## clean Cu(111), one impact of a neutral 5 eV O atom, normal incidence, impact parameters 0.71 Å and 1.90 Å to two topmost Cu atoms, T = 0 K
r²SCAN molecular dynamics results
remark: not checked against measurements; one trajectory, not a mean
relaxed depth d of the O that remains, measured down from the host's highest atom: -1.3 Å
number of ruptured slab bonds left unhealed between the remaining atoms after relaxation: 0.00